Calculated properties

ωB97M-V//ωB97X-D3(BJ) run on gas-phase reaction HF + cyclo[OSiH2OSiH2OSiH2] → HOSiH2OSiH2OSiH2F, second reactant: a molecular model of a siloxane ring of three Si; surface modeled: silica (remark: not checked against measurements) finished: enthalpy change from reactants to products at 298 K = -56.9 kJ mol⁻¹, Gibbs free energy change for the reaction at 100 °C and 1 bar = -19.7 kJ mol⁻¹, Gibbs free energy change for the reaction at 200 °C and 1 bar = -9.0 kJ mol⁻¹, Gibbs free energy change for the reaction at 300 °C and 1 bar = 1.6 kJ mol⁻¹, Gibbs free energy change for the reaction at 400 °C and 1 bar = 12.2 kJ mol⁻¹
RPBE//PBE0-D3(BJ) run on gas-phase reaction RuOF2 → RuOF + F (remark: not checked against measurements; a ground state's spin is unsure) finished: molar enthalpy of reaction at 298 K = 428.2 kJ mol⁻¹